First-principles data

| Formula | Symmetry | Case | Functional | Remark | Result |
|---|---|---|---|---|---|
| single Sr atom on freestanding 1H-phase MoSe2 monolayer with both Se atoms removed from each of two neighbouring columns | - | - | rev-vdW-DF2 on r2SCAN+rVV10 geometries | not checked against measurements; leaving the opening costs more | barrier to cross the sheet from its landing position 0.88 eV |
| Ni3Si | Pm-3m | Au on Ni's site | DFT (r2SCAN) | not checked against measurements | solution energy of Au relative to bulk Au and bulk Ni 1.52 eV |
| bare MgO(100) | - | Ti atom (in Cl3Ti; bonded to 3 Cl, and to 2 O of the surface) of the adsorbed product of the step TiCl4 → TiCl3* + Cl*, coverage 0.71 per nm² | PBEsol ΔSCF on r2SCAN+rVV10 geometries | its lab check passed, but had no case like this; its calibration, in a metal, may not carry over; the product may have lower forms; less sure, as electrons probably drifted into a level that the hole pulls down; less sure for a transition metal in a compound | BE(Ti 2p3/2) relative to E_vac of the surface prior to adsorption (single-line experimental calibration) 461.33 eV |
| 4H-SiC | - | point defect Mn_Si, 4H polytype, quasi-cubic (k) Si site, charge -1, 4 unpaired electrons, no free-carrier scattering, 1e20 defects/cm³, averaged over directions | HSE06 (partly with r2SCAN force constants) + T-matrix and Boltzmann transport | the same calculation in r2SCAN missed its lab check on dopants that give free carriers; the defect's scattering is probably a little low; leaves out scattering by the defect's spin or reorientation; rough, as its electronic state depends on the k-points | thermal conductivity (lattice part, 200 K) 290 W/m-K; thermal conductivity (lattice part, 400 K) 133 W/m-K; thermal conductivity (lattice part, 600 K) 92.1 W/m-K |
| bare GaAs(110) surface | - | reaction MeOH → OMe* + H* (dissociative adsorption), 1.35 nm² cell | transition-state theory on r2SCAN+rVV10 | this method missed its lab check on barriers | log10 of the surface reaction rate constant in s⁻¹, starting from the adsorbed state, at 400 °C 2.8 |
| bare SnO2 rutile (110) | - | etch step *SnBr + HBr(g) → *SnBr-Br + H (on 1 O) (HBr splitting its H-Br bond; once the site has reacted with 1 HBr), 1.29 nm² cell | HSE06-D3(BJ)//r2SCAN+rVV10 | not checked against measurements; a higher saddle may lie on the way; other bonds change too; sensitive to the slab's thickness; the product isn't quite the equation's; the saddle covers only a later part of the step; the saddle covers only part of the step | activation energy of the reverse reaction 0.53 eV |
| rutile GeO2 | - | point defect Hg_Ge, net spin 1 μB at charge -1 and 0 μB at charge -2 | DFT (r2SCAN) | such energies were too low in their lab check | vertical absorption energy for exciting an electron from the defect at charge -2 to the conduction band 1.54 eV; Eem for hole capture at q = -2 (vertical, if radiative) 0.96 eV |
| WC | P-6m2 | point defect In_C | PBEsol on r2SCAN geometries | not checked against measurements | solution energy of In relative to bulk In and diamond 10.76 eV |
| second TS in the oxidation of the Ge-Si linkage of the Ge(SiH3)(OH)F-SiH3 SiGe cluster by H2O2 in aqueous solution | - | 3 further explicit waters, etchant at 1 mol/L, multistep oxidation; at this point: Ge-Si breaks and 2 H transfers | ωB97M-V/SMD//B3LYP-D4 | - | Wiberg bond order (WBO) of the germanium–silicon bond to the leaving group 0.52; partial charge on the central Ge from IAO population analysis 0.64 e; leaving Si atom charge (IAO) 0.78 e |
| m-ZrO2 | - | point defect S_O, charge +1, spin 1/2, on the O site with 3 Zr at a mean 2.09 Å, about C1 symmetry, nucleus: O with 3 Zr at 2.07 to 2.17 Å, 3.03 Å from the atom with the most spin | hybrid DFT (HSE06) | this charge is never the stable one | p-orbital spin population in the atom's PAW sphere 0.019 electrons |
| In at the Σ7 twist grain boundary on the (111) plane of fcc Cu | - | substituting on the most compressed Cu site, one solute atom per 1.16 nm² | DFT (r2SCAN) | this method missed its lab check | dopant or impurity segregation energy, bulk Cu substitutional site as zero (negative if trapped) -0.01 eV |
| Si0.5Ge0.5(100) surface with OH bound to the Si atom and H to the Ge atom of each dimer, on alternating sides of the row | - | F atom (bonded to Si of the surface; F-surface Si 1.63 Å) of reacted SF6 (split into F4S (with no bond to the surface) and 2 × F (on Si)), coverage 0.82 per nm² | r2SCAN ΔSCF on r2SCAN+rVV10 geometries | its lab check passed, but had no case like this; one random arrangement of the alloy; other products may be lower | BE(F 1s) relative to E_vac of the surface prior to adsorption (single-line experimental calibration) 690.20 eV |
| amorphous MgAl2O4 | - | one triplet O2 molecule | r2SCAN on r2SCAN+rVV10 geometries | not checked against measurements; a learned potential made the glass; the search can miss sites where the gas takes an electron or reacts; in some cells the gas is partly an ion, which semilocal DFT favours | median lowest-site insertion energy E_ins (5 cells, free-gas reference, negative = bound) 0.95 eV |
| low-cristobalite SiO2(101) (single-silanol coverage: 4.9 nm⁻²) | - | band of the O-H stretch of OH bonded to Hf and Zr (one mode per cell) at the reacting site after the step Zr-O-H* + Hf(NMe2)4 → Zr-O-Hf(NMe2)3* + HNMe2 (earlier: ZrCl4 binds at O-H and loses Cl as HCl, then H2O replaces the grafted group's Cl with OH, releasing HCl (three times)), 1.6 nm² cell | rev-vdW-DF2 | the product may have lower forms | bond length averaged over the stretching bonds 0.971 Å |
| gas-phase ligand exchange between SiH2I2 and BCl3 to form SiHClI2 and BHCl2 | - | - | transition-state theory with Eckart tunneling on PW6B95-D3(BJ)//ωB97X-D3(BJ) | not checked against measurements | base-10 logarithm of the limiting high-pressure rate constant k∞ in cm³ molecule⁻¹ s⁻¹ at 100 °C -26.9; base-10 logarithm of the limiting high-pressure rate constant k∞ in cm³ molecule⁻¹ s⁻¹ at 200 °C -24.4; base-10 logarithm of the limiting high-pressure rate constant k∞ in cm³ molecule⁻¹ s⁻¹ at 300 °C -22.8; base-10 logarithm of the limiting high-pressure rate constant k∞ in cm³ molecule⁻¹ s⁻¹ at 400 °C -21.6 |
| amorphous In-Ga-Zn oxide (In:Ga:Zn = 10:1:1) | - | In atom (bonded to 5 O; 2.87 Å from the defect) at an O vacancy holding two H (charge +2; as one H on metal and a hydroxyl; the missing O was bonded to 2 In and 1 Ga; nearest metals Ga at 1.8 Å, In at 2.0 Å, In at 2.3 Å, In at 3.2 Å and In at 3.5 Å) | DFT (r2SCAN) | not checked against measurements; a learned potential made the glass; without the cell's charged background, about 0.2 eV higher per unit of positive charge; with the core hole its sign may differ | In 1s binding energy shift in the initial-state approximation, relative to the In mean in the pristine film 0.10 eV; initial-state In 1s core-level binding energy shift relative to the same atom in the defect-free structure -0.14 eV |